With RPBE//rev-vdW-DF2, we obtain for the elementary step CH2CC* + * → CH2* + C2* on Al-terminated Ni2Al3(10-11) (remark: not checked against measurements) an energy of reaction with all species adsorbed separately of 0.21 eV.
Calculations on [Ce(HPO4)(H2PO4)(H2O)4] in aqueous solution (distorted pentagonal bipyramidal, doublet, ligand bound by 3 phosphoryl O, protonated at phosphoryl O ×3; ligand, in any protonation state: phosphate) with B3LYP-D4/C-PCM with no outer waters yield a shortest phosphoryl O–Ce bond of 2.379 Å, a maximum Ce–O_phosphoryl distance of 2.578 Å, a shortest Ce–O(water) distance of 2.553 Å and a longest Ce–OH2 bond length of 2.590 Å.
Calculations on a Ga atom (with a share of the trapped electrons; neighbours O at 1.88, 2.01, 2.04 and 2.34 Å; nearest metal Ga at 2.64 Å; 1.67 Å from the defect) at an O vacancy (charge 0; the missing O was bonded to 3 Ga; nearest metals Ga at 1.7 Å, Ga at 1.7 Å, Ga at 2.1 Å, Ga at 3.1 Å and Ga at 3.2 Å) in a-Ga2O3 with r²SCAN (remark: not checked against measurements; a learned potential made the glass; with the core hole its sign may differ) yield an initial-state gallium 1s core-electron binding energy minus its mean value in the film without defects of -0.19 eV and a ΔEB(Ga 1s, initial state) with respect to the same site in the defect-free cell of -0.02 eV.
Calculations on the band of the bend of CH bonded to two C and two W (mixed with the bend of CH bonded to two C and W; C-C stretch of CH bonded to two C and W; the 3rd highest in wavenumber of 5 such; 2 modes per cell) at the reacting site after the step RuCp2 → Ru(C5H5)* + C5H5* on bare W(110) (1.1 nm² cell) with rev-vdW-DF2 (remark: not checked against measurements; the product may have lower forms) yield an out-of-plane IR intensity per cell of 0.7 km/mol.